DFT results

We ran DFT (PBEsol) on a (11-20) film of Sc4InAl (about 7 Å thick, with Cd for the outermost Al) and found that its work function Φ is 3.86 eV.